Calculated properties

* amorphous InGaZnO4 of low density (5.53 g/cm³), O atom (bonded to 1 In and 2 Ga; to 2 Ga and 1 Zn without the defect; 3.45 Å from the defect) at interstitial H (charge -1; as a hydroxyl; nearest metals Ga at 2.2 Å, Zn at 2.4 Å, In at 2.7 Å, Ga at 2.8 Å and Zn at 2.9 Å): LAK on r2SCAN geometries (remark: such values missed their lab check; a learned potential made the glass; metals trap two of the electrons, and in HSE06 such forms are almost never as stable as charge +1; includes a lasting rearrangement of the glass; the sign means little, as η is near 1) electric quadrupole coupling constant C_Q of the O-17 nucleus -4.95 MHz
* reaction MoHCp2* → MoCp2* + H* on Mo(110): harmonic transition-state theory on r2SCAN+rVV10//rev-vdW-DF2 (remark: the same calculation in rev-vdW-DF2 missed its lab check on barriers) log10 of the forward rate coefficient in s⁻¹ at 200 °C 12.1, log10 of the forward rate coefficient in s⁻¹ at 300 °C 12.2, log10 of the forward rate coefficient in s⁻¹ at 400 °C 12.3, log10(k_rev/s⁻¹) at 300 °C, per site at unit coverages 10.6
* amorphous Ta2O5 with 4.7 OH per nm², reaction O-H* + SiMe3(NMe2) → O-SiMe3* + HNMe2 (SiMe3(NMe2) = (dimethylamino)trimethylsilane), 1.27 nm² cell, gas at 10 Pa: transition-state theory on rev-vdW-DF2//r2SCAN+rVV10 (remark: not checked against measurements; one patch of a glass that a learned potential made; the slab has a lower form; with estimated vibrations) Arrhenius activation energy for product desorption into the gas phase at 250 °C 0.25 eV, log10 k_des (k_des in s⁻¹) for the gaseous product at 250 °C 12.8
* the gas-phase dissociation Ru(allyl)Cl(CO)2⁺ → Ru(allyl)(CO)2 + Cl⁺: ωB97M-V//ωB97X-D3(BJ) (remark: not checked against measurements) dissociation energy at 0 K 7.89 eV
* amorphous multicomponent oxide with In, Ga and Zn cations in a mole ratio of 10:1:1, O atom (of a hydroxyl; neighbours Ga at 2.00 Å (which has 6 O), In at 2.17 Å (4 O); H at 0.970 Å; 0.97 Å from the defect) at interstitial H (charge -1; as a hydroxyl; nearest metals In at 2.6 Å, Ga at 2.6 Å, Ga at 2.8 Å, In at 2.8 Å and In at 3.1 Å): HSE06 ΔSCF on r2SCAN geometries (remark: a learned potential made the glass; it may ionize in a larger cell; metals trap two of the electrons, and in HSE06 such forms are almost never as stable as charge +1; includes a lasting rearrangement of the glass; without the cell's charged background, about 0.2 eV higher per unit of positive charge) oxygen 1s core-level binding energy minus its mean value in the film without defects 1.76 eV
* amorphous Si3N4 surface with 4.3 NH2 nm⁻² and 4.3 NH nm⁻², reaction N-[C6H12BO2]* + MoCl5 → N-MoCl4* + [C6H12BO2]Cl at a full inhibitor layer of pinacolborane (bound by HBpin + H* → BC6H12O2* + H2; 1.7 per nm²), 1.16 nm² supercell, gas pressure 10 Pa: transition-state theory on optB88-vdW//r2SCAN+rVV10 (remark: not checked against measurements; its edge-sharing tetrahedra may be unusually reactive; one patch of a glass that a learned potential made; the slab has a lower form; with estimated vibrations) log10 of the first-order rate constant for reaction of the adsorbed species, in s⁻¹, at 400 °C -4.0
* gas-phase dissociative ionization e⁻ + MoCp(allyl)(CO) → Mo(allyl)(CO)⁺ + Cp + 2 e⁻: PBE0-D3(BJ)//ωB97X-D3(BJ) (remark: not checked against measurements; a ground state's spin is unsure) thermochemical threshold at 0 K 10.93 eV
* bare Si(100) p(2×2) surface with tilted dimers, N atom (bonded to 2 C and Si, and to Si of the surface) of intact adsorbed SiH3(NMe2), coverage = 0.85/nm2: r2SCAN ΔSCF on r2SCAN+rVV10 geometries (remark: not checked against measurements; at best metastable, as a reacted form is lower) core-level N 1s binding-energy shift (relative to N bonded to 2 C and Si in gaseous SiH3(NMe2)) 0.79 eV, initial-state part of the N 1s shift (relative to N bonded to 2 C and Si in gaseous SiH3(NMe2)) 3.17 eV, final-state (screening) part of the N 1s shift (relative to N bonded to 2 C and Si in gaseous SiH3(NMe2)) -2.38 eV
* t-HfO2 (space group P42/nmc) co-doped with 6.25% Y and 3.12% Si on cation sites plus 1.56% compensating V_O per O site, fully relaxed, single Hf29Y2SiO63 SQS: r2SCAN+rVV10 average effective coordination number of O 3.2, mean bond length around O 2.111 Å
* Pd5GaAs [P4/mmm], r2SCAN-relaxed structure: PBEsol average carrier speed at the Fermi level 6.98 ×10⁵ m/s
* amorphous In-Zn oxide (In:Zn = 1:5), O atom (neighbours Zn at 2.04 Å (which has 5 O), Zn at 2.05 Å (4 O), In at 2.22 Å (6 O), In at 2.31 Å (5 O), In at 2.61 Å (6 O); H at 2.25 Å; 2.25 Å from the defect) at interstitial H (charge 0; as H on metal; nearest metals Zn at 1.7 Å, Zn at 2.2 Å, Zn at 2.6 Å, In at 2.6 Å and Zn at 2.6 Å): LAK on r2SCAN geometries (remark: a learned potential made the glass; this form is never the stable one in HSE06) Fermi contact coupling A_iso of ¹⁷O -36.5 MHz, oxygen-17 principal hyperfine parameter A of smallest magnitude -21.2 MHz, ¹⁷O hyperfine tensor eigenvalue of second-largest magnitude -21.3 MHz, principal ¹⁷O HFCC (largest in magnitude) -67.1 MHz
* bond scission of adsorbed SiH2I2 that gives SiH2I* and I* on copper (111): harmonic transition-state theory on r2SCAN+rVV10//rev-vdW-DF2 (remark: the same calculation in rev-vdW-DF2 missed its lab check on barriers; it probably has a faster way to split) log10(k_rev/s⁻¹) at 300 °C, per site at unit coverages 10.3, log10 of the reactive sticking coefficient at 300 °C 0.0
* Sc-substituted wurtzite AlN (41.7% cation-site substitution), (0001) film, equibiaxial strain +3%, one SQS realization (Al28Sc20N48), single polarization domain: r2SCAN+rVV10 (remark: not checked against measurements; functionals disagree widely) piezoelectric coefficient e33 4.45 C/m²
* Si_Hf in the TaN(001)/a-HfO2/TaN(001) stack with 4.8 excess O per nm², 3.0 Å from the outermost atomic plane of the electrode at interface 1, coordinated by 1 N and 6 O, 8.0×10¹³ cm⁻²: HSE06 (remark: one site in one model; includes a wider rearrangement of the stack; another form of the defect shifts it differently; only its sign was checked against measurements) ΔΦ_e, positive for increasing effective work function -0.12 eV
* tetragonal HfO2:Gd,Nb (P42/nmc, 12.5% Gd and 12.5% Nb relative to all cations), fully relaxed, single Hf24Gd4Nb4O64 SQS: HSE06 (remark: the same calculation in r2SCAN+rVV10 missed its lab check; the tetragonal cell is distorted, and is tetragonal only on average) mean static dielectric constant at fixed strain 36.9, smallest eigenvalue of the static ε_r tensor at zero strain change 22.6, middle principal static relative permittivity at fixed strain 40.4, largest eigenvalue of the static dielectric tensor at fixed strain 47.6
* B-substituted wurtzite Al0.67Sc0.33N (4.17% cation-site substitution), single-domain, fully relaxed Al30Sc16B2N48 supercell, one special quasi-random structure: HSE06 (remark: not checked against measurements) C11 304 GPa, C12 147 GPa, C13 133 GPa, C33 204 GPa, C44 107 GPa